Computed values

Task: estimate the r2SCAN result for an isolated Be solute atom in Ti7TaN8 in #225.
Answer: solution energy of Be on the N site 2.49 eV, ΔH_sol(Be on N site) at saturation 2.97 eV and Be_N defect relaxation volume ΔV_rel 4.9 Å^3

Q: What does r2SCAN+rVV10 give for SrPt4P6 in C2/c?
A: The magnetic moment per atom is 0.00 μ_B/atom.

Q: What does r2SCAN, against HSE06's band edges give for Sb on Te's site in Cu2ZnSiTe2Se2 in C2?
A: The trap depth of the deepest defect level, relative to the nearest band edge is 0.23 eV and the acceptor transition level of the dopant relative to the valence-band maximum is 0.23 eV.

Q: What does r2SCAN give for a (110) slab of LaNi4Pt in #216?
A: The H2O adsorption energy ΔE_ads in the molecular state from r2SCAN is -0.80 eV.

Task: estimate the HSE06 result for LuSc15Ge16O56 in #166.
Answer: calculated electronic band gap 5.64 eV

Task: estimate the the study of a defect in DD-RSH-CAM (with r2SCAN+rVV10's lattice and size correction) result for interstitial Co in β-GaSe in P63/mmc.
Answer: donor level below the CBM (DD-RSH-CAM) 0.45 eV and distance of the deepest charge transition level from the closer band edge, calculated with DD-RSH-CAM 0.45 eV

Q: What does r2SCAN+rVV10 give for BaC2O2N2 in #167?
A: The modulus of rigidity (G) is 10 GPa and the elastic modulus (E) is 29 GPa.

Task: estimate the r2SCAN+rVV10 result for the (010) surface of TaV3C2 in Imma.
Answer: workfunction 3.58 eV

Q: What does r2SCAN+rVV10, for its lowest face give for Ba3Cu11 in Immm?
A: The surface energy is 0.95 J/m^2 and the work function is 2.98 eV.

Task: estimate the r2SCAN result for Pd13Hg3 in #38.
Answer: formation energy -0.10 eV per atom

Task: estimate the r2SCAN result for Dy2Rh6B in #225.
Answer: crystal density 11.71 g/cm³, ΔE vs. competing phases -44 meV atom⁻¹ and density of states at the Fermi energy 0.62 per eV per atom

Q: What does RPBE give for BaAuSb in P63/mmc (remark: +0.09 eV on another face)?
A: The RPBE ΔΔE_ads (H − CO) is 0.36 eV.